Calculated properties

stannite CdCu2GeS4 by DFT (r2SCAN) -> average volume of copper atoms by Bader partitioning 13.9 Å^3, average volume of cadmium atoms by Bader partitioning 19.5 Å^3, average volume of germanium atoms by Bader partitioning 13.4 Å^3, average volume of sulfur atoms by Bader partitioning 24.3 Å^3
AmAtF (P4/nmm) by r²SCAN+rVV10 -> size of the spin moment per americium atom with spin-orbit interaction included 6.13 Bohr magnetons
SnAlAu3 (#12) by DFT (r2SCAN) -> formation energy -0.17 eV/atom
GeNb4Se8 (#194) by DFT (r2SCAN) -> average volume of germanium atoms by Bader partitioning 18.4 Å^3, average volume of niobium atoms by Bader partitioning 14.3 Å^3, average volume of selenium atoms by Bader partitioning 27.7 Å^3
Au2PdMg (#119) by DFT (r2SCAN) -> Fermi-level density of states g(EF) in the presence of SOC 0.24 per eV per atom
AgEuSb (#194) by r²SCAN+rVV10 -> Vzz(Sb) -14.1 ×10²¹ V/m², EFG asymmetry parameter η at the Sb site 0.00, magnitude of CQ(Sb) 185 MHz, highest pure quadrupole resonance frequency of antimony 55.5 MHz
AgScGe (#189) by hybrid DFT (HSE06) -> theoretical energy gap 0.00 eV
ZrPt6Cu (P4/mmm) by DFT (r2SCAN) (remark: metallic, and in good metals electrons carry most of the heat) -> B/G 2.85, longitudinal sound velocity 4.43 km/s, speed of sound (transverse waves) 2.17 km/s, Debye-averaged speed of sound 2.43 km/s, Debye temperature TD 292 K, minimum phonon thermal conductivity 0.79 W/m-K
TiCa5N4F2 (#38) by DFT (r2SCAN) -> Vzz(Ti) -0.99 ×10²¹ V/m², EFG asymmetry parameter η at the Ti site 0.27, magnitude of CQ(Ti) 5.93 MHz, highest pure quadrupole resonance frequency of titanium 1.26 MHz, Vzz(F) -0.88 ×10²¹ V/m², EFG asymmetry parameter η at the F site 0.62
AlInCu4 (#216) by DFT (r2SCAN) -> average volume of copper atoms by Bader partitioning 13.2 Å^3, average volume of indium atoms by Bader partitioning 17.6 Å^3, average volume of aluminum atoms by Bader partitioning 11.9 Å^3
Mo2Si4O23P4 (#2) by r²SCAN+U shifted to the HSE06 gap -> absorption threshold for vertical transitions at α = 1 μm⁻¹ 3.51 eV, theoretical blueshift of the absorption onset from the bandgap 0.13 eV, absorption threshold for vertical transitions at α = 10 μm⁻¹ 5.04 eV, absorption coefficient at 589 nm from direct transitions 0.00 per μm, ideal solar cell efficiency for a 0.5 μm thick absorber with direct absorption only 0.6 %
KPu(PO4)2 (C2/m) by DFT (r2SCAN) -> energy above the ground-state hull 59 meV per atom, cohesive energy of the solid 5.39 eV/atom, density 4.11 g/cc, formation energy with SOC -2.619 eV/atom
CaCm2S4 (#122) by DFT (r2SCAN) -> average volume of calcium atoms by Bader partitioning 13.0 Å^3, Bader basin volume averaged over Cm sites 18.8 Å^3, average volume of sulfur atoms by Bader partitioning 25.7 Å^3
FeMo3V3 (#11) by DFT (r2SCAN) -> shortest V–Mo distance 2.55 Å, shortest Mo–Fe distance 2.57 Å, shortest V–Fe distance 2.58 Å
Cu4PtSr (#187) by DFT (r2SCAN) -> formation energy -0.26 eV/atom
Ga3Pd6Mn (#11) by DFT (r2SCAN) -> mean atoms-in-molecules (AIM) charge on Mn 0.86 e, mean atoms-in-molecules (AIM) charge on Pd -0.45 e, mean atoms-in-molecules (AIM) charge on Ga 0.62 e